Computed values

## amorphous Si3N4 with 4.3 NH2 and 4.3 NH per nm², inhibitor layer of pyrrole (bound by pyrrole → C4H4N* + H*, opening a bond of the surface), 1.16 nm² cell
HSE06-D3(BJ)//r2SCAN+rVV10 results
remark: r2SCAN+rVV10 missed its lab check on layers' densities and losses; one more molecule would fit; one patch of a glass that a learned potential made; sensitive to the site; the slab has a lower form; this layer may not form
maximum coverage before sites run out or added molecules gain over 1.4 eV less than the first: 1.7 molecules per nm²

## methylated amorphous SiO₂ as a model for SiOCH, with 2.8 Si–CH₃ nm⁻² and 1.4 OH nm⁻², inhibitor layer of (dimethylamino)dimethyl(octyl)silane (bound by SiMe2(nOct)(NMe2) + H* → SiC10H23* + C2H7N), simulation cell cross-section 1.45 nm²
HSE06-D3(BJ)//r2SCAN+rVV10 results
remark: r2SCAN+rVV10 missed its lab check on layers' densities and losses; one more molecule would fit; one patch of a glass that a learned potential made; the slab may have a lower form
maximum coverage before sites run out or added molecules gain over 0.6 eV less than the first: 0.7 molecules per nm²

## bare W(110), inhibitor layer of thiophene (bound by thiophene → C4H4S*), 1.48 nm² cell
r2SCAN+rVV10 results
remark: this method missed its lab check on layers' densities and losses
maximum coverage before sites run out or added molecules gain over 2.0 eV less than the first: 2.7 molecules per nm²

## bare ruthenium(0001), inhibitor layer of 1-hexyne (bound by BuCCH → C6H9* + ½ H2), simulation cell cross-section 1.57 nm²
RPBE//r2SCAN+rVV10 results
remark: r2SCAN+rVV10 missed its lab check on layers' densities and losses
maximum coverage before sites run out or added molecules gain over 2.0 eV less than the first: 5.7 molecules per nm²